Crystal	Symmetry	Case	Method	Remark	Result
beta-mercury sulfide	-	under uniaxial strain of +1% in the [001] direction, other dimensions fixed	optPBE-vdW	-	strain-induced change in total energy 0.412 meV/atom; uniaxial normal stress (compression negative) 0.561 GPa
SrCaLi2P2	P-3m1	-	r²SCAN	-	mh* (harmonic average over directions) 0.299 m₀
RhMnTe	F-43m, cubic	-	optB88-vdW	without LO-TO splitting	highest Γ-point phonon frequency 189 cm^-1
Bi2Pb3Ca2O2	P-4m2, tetragonal	-	HSE	without LO-TO splitting	highest Γ-point phonon frequency 323 cm^-1